Computed values

rev-vdW-DF2 run on the reaction RuO(Me-amd)* → Ru(Me-amd)* + O* on Ru(10-15), Me-amd: N,N'-dimethylacetamidinate (remark: this method missed its lab check) finished: Ea from the adsorbed reactant = 0.59 eV
HSE06 on r2SCAN geometries run on amorphous InGaZnO4 (cooled at 270 K/ps), O atom (bonded to 1 In and 2 Ga; 2.45 Å from the defect) at interstitial H (charge -1; as H on metal; nearest metals Ga at 1.7 Å, In at 2.0 Å, In at 2.7 Å, Ga at 3.1 Å and Ga at 3.1 Å) (remark: such values missed their lab check; a learned potential made the glass; usually not the lowest form at this charge) finished: C_Q(¹⁷O) = 4.44 MHz